Computed values

1. intermetallic PdAuSn8 [C2], In dopant on a Sn site (InSn) (site 1 of 2), 1 out of 24: DFT (PBEsol) substitution energy 0.02 eV
2. intermetallic TiNbCo4 [F-43m], Au dopant on a Co site (AuCo), 1 out of 16: DFT (PBE) (remark: doubtful: it includes the strain energy of another functional's geometry) substitution energy 0.90 eV
3. MoN [P63/mmc], Nb substituting for Mo (site 2 of 2), 1 in 16: DFT (PBEsol) (remark: doubtful: it includes the strain energy of another functional's geometry) substitution energy -1.42 eV
4. tantalum niobium nitride TaNbN2 [Imm2], C dopant on a N site (CN) (next to 4 Nb and 2 Ta), 1 out of 16: r2SCAN meta-GGA substitution energy 1.82 eV
5. cobalt palladium silicide Co3PdSi4 [R3], Al dopant on a Co site (AlCo), 1 out of 12: r2SCAN meta-GGA (remark: doubtful: it includes the strain energy of another functional's geometry) substitution energy 2.18 eV
6. MoSeTe [P6_3mc], P dopant on a Te site (PTe), 1 out of 8: MACE-MPA-0 (machine-learned potential) (remark: doubtful: it includes the strain energy of another functional's geometry) substitution energy 0.34 eV
7. 2H-SiC [P63mc], As substituting for C, 1 in 24: DFT (PBEsol) substitution energy 4.19 eV
8. magnesium bismuth titanium sulfide MgBi2TiS6 [R3], Zn dopant on a Bi site (ZnBi) (site 2 of 2), 1 out of 6: DFT (PBE) (remark: doubtful: it includes the strain energy of another functional's geometry) substitution energy 0.69 eV
9. mercury zinc oxide HgZnO2 [P3m1], S dopant on an O site (SO) (4-fold site), 1 out of 18: WC (remark: doubtful: it includes the strain energy of another functional's geometry) substitution energy 0.89 eV
10. HfPtS2Se2 [Imm2], Bi substituting for Hf, 1 in 4: r2SCAN+D3(BJ)-ATM (remark: doubtful: it includes the strain energy of another functional's geometry) substitution energy 4.45 eV
11. cadmium tin oxide CdSn5O6 [Pmm2], S dopant on an O site (SO) (site 1 of 4), 1 out of 12: r2SCAN+D3(BJ) substitution energy 2.33 eV
12. InAl3PAs3 [Cm], Cd dopant on an In site (CdIn), 1 out of 4: PET-OMat-S (machine-learned potential) substitution energy 0.57 eV
13. titanium niobium hydride TiNbH4 [R-3m], Mn dopant on a Ti site (MnTi), 1 out of 4: PET-OMat-S (machine-learned potential) substitution energy 1.66 eV
14. SiGe [R-3m], C substituting for Ge, 1 in 14: MACE-MPA-0 (machine-learned potential) substitution energy 1.84 eV
15. alpha-LaS2 [P21/c], P substituting for S (next to 5 La), 1 in 16: DFT (PBEsol) substitution energy 2.89 eV
16. W2CTa [R-3m], Al dopant on a Ta site (AlTa), 1 out of 7: DFT (PBEsol) substitution energy -0.47 eV
17. InSb [P3m1], Al substituting for In, 1 in 18: DFT (PBEsol) (remark: doubtful) substitution energy -0.02 eV
18. Hf2TiCN2 [P3m1], Cl dopant on a C site (ClC), 1 out of 4: r2SCAN+rVV10 (remark: doubtful: it includes the strain energy of another functional's geometry) substitution energy 2.23 eV
19. MoSSe [P-6m2], Ta dopant on a Mo site (TaMo) (next to 6 S), 1 out of 8: optB88-vdW (remark: doubtful: it includes the strain energy of another functional's geometry) substitution energy -0.86 eV
20. platinum palladium silicide Pt3PdSi2 [C222], Ag dopant on a Pd site (AgPd), 1 out of 4: PET-OMat-S (machine-learned potential) substitution energy 1.51 eV
21. Ge6Si [P-1], Ga dopant on a Ge site (GaGe) (site 1 of 6), 1 out of 24: PET-MAD-S 1.6 (machine-learned potential) substitution energy -0.21 eV
22. SnSi13 [R3], B substituting for Si (site 4 of 5), 1 in 26: DFT (PBEsol) substitution energy 0.76 eV
23. ScInSi2O7 [C2], Sb dopant on a Si site (SbSi), 1 out of 6: DFT (PBEsol) (remark: doubtful) substitution energy 6.38 eV
24. Si6Ge5Sn [P3m1], Mn dopant on a Si site (MnSi) (site 4 of 6), 1 out of 18: DFT (PBE) (remark: doubtful: it includes the strain energy of another functional's geometry) substitution energy 1.38 eV